Simulation summary

A tin dopant on a phosphorus site in zincblende BP was studied in r²SCAN, where its dNN(Sn–B) at q = -1 equals 2.14 Å and its off-centre displacement of the Sn atom at charge -1 equals 0.01 Å.
Within HSE, Sn on As's site in cubic BAs (space group F-43m) is found to have a dNN(Sn–B) at q = 0 of 2.18 Å and an off-centre displacement of the Sn atom at charge 0 of 0.03 Å.
an adatom of Sn on free-standing monolayer h-BN was studied in HSE (remark: lacks dispersion, which matters here; such sites, shapes and spins missed their lab check), where its minimum Sn–B distance for defect charge -1 equals 3.88 Å and its q_Bader(Sn), charge state -1 equals -0.85 e.